Simulation summary

With MACE-MPA-0 (machine-learned potential), we obtain for Ni$_{8}$PtPd$_{3}$ in #12 a shear modulus (Hill average) of 82.75 GPa and a Young's modulus (Hill average) of 217.4 GPa. With PET-OMat-S (machine-learned potential), we obtain for Ni$_{3}$Co$_{3}$Mg$_{2}$C$_{2}$ in #99 a shear modulus (Hill average) of 83.14 GPa, a Young's modulus (Hill average) of 216.3 GPa, an energy relative to the Pmmm order of 4.327 meV/atom, a Poisson's ratio (Hill average) of 0.301, a longitudinal speed of sound in a polycrystal of 6.703 km/s and a transverse speed of sound in a polycrystal of 3.575 km/s. With PET-OMat-S (machine-learned potential), we obtain for CoYGe$_{5}$ in #123 a shear modulus (Hill average) of 25.92 GPa, a Young's modulus (Hill average) of 70.30 GPa, an elastic constant C11 of 115.0 GPa, an elastic constant C12 of 74.63 GPa, an elastic constant C13 of 57.97 GPa and an elastic constant C33 of 123.2 GPa. With PET-MAD-S 1.6+D3(BJ) (machine-learned potential), we obtain for AlGa$_{2}$P$_{3}$ in #156 (cell parameters taken from Ga$_{2}$AlAs$_{3}$) a shear modulus (Hill average) of 44.20 GPa, a Young's modulus (Hill average) of 102.8 GPa, an elastic constant C11 of 116.3 GPa, an elastic constant C12 of 21.74 GPa, an elastic constant C13 of 14.45 GPa and an elastic constant C33 of 123.7 GPa. Calculations on YMg3Si2 in P6/mmm with PET-OMat-S (machine-learned potential) yield a shear modulus (Hill average) of 33.46 GPa, a Young's modulus (Hill average) of 84.50 GPa, an elastic constant C11 of 88.95 GPa, an elastic constant C12 of 34.93 GPa, an elastic constant C13 of 42.15 GPa and an elastic constant C33 of 128.3 GPa. Calculations on Zr$_{2}$ThO$_{6}$ in #12 with MACE-MPA-0 (machine-learned potential) yield a shear modulus (Hill average) of 57.58 GPa, a Young's modulus (Hill average) of 150.4 GPa, a Poisson's ratio (Hill average) of 0.306, a longitudinal speed of sound in a polycrystal of 5.766 km/s, a transverse speed of sound in a polycrystal of 3.049 km/s and an elastic Debye temperature of 409.6 K. With MACE-MPA-0 (machine-learned potential), we obtain for BiRuO3 in R3c a shear modulus (Hill average) of 36.32 GPa, a Young's modulus (Hill average) of 99.23 GPa, an elastic constant C11 of 211.3 GPa, an elastic constant C12 of 155.0 GPa, an elastic constant C13 of 92.59 GPa and an elastic constant C33 of 116.0 GPa. With MACE-MPA-0 (machine-learned potential), we obtain for Ag$_{2}$ClI in #166 a shear modulus (Hill average) of 5.74 GPa, a Young's modulus (Hill average) of 16.35 GPa, an elastic constant C11 of 46.97 GPa, an elastic constant C12 of 32.95 GPa, an elastic constant C13 of 28.77 GPa and an elastic constant C33 of 43.69 GPa. Calculations on α-caesium lead triiodide with PBE+D3(BJ) yield a shear modulus (Hill average) of 8.08 GPa, a Young's modulus (Hill average) of 21.02 GPa, an elastic constant C11 of 42.55 GPa, an elastic constant C12 of 5.04 GPa and an elastic constant C44 of 4.23 GPa. With SevenNet-0 (machine-learned potential), we obtain for Ni$_{3}$Cu in #221 a shear modulus (Hill average) of 63.00 GPa, a Young's modulus (Hill average) of 169.5 GPa, an elastic constant C11 of 231.2 GPa, an elastic constant C12 of 158.2 GPa, an elastic constant C44 of 90.85 GPa and a Poisson's ratio (Hill average) of 0.345. Calculations on CdZn5S5Te in P3m1 with MACE-MPA-0 (machine-learned potential) yield a shear modulus (Hill average) of 20.23 GPa, a Young's modulus (Hill average) of 54.27 GPa, an elastic constant C11 of 84.70 GPa, an elastic constant C12 of 42.31 GPa, an elastic constant C13 of 37.26 GPa and an elastic constant C33 of 114.4 GPa. With PBEsol, we obtain for 3R-copper indium oxide a shear modulus (Hill average) of 36.78 GPa, a Young's modulus (Hill average) of 101.2 GPa, an elastic constant C11 of 179.1 GPa, an elastic constant C12 of 79.13 GPa and an elastic constant C13 of 108.8 GPa.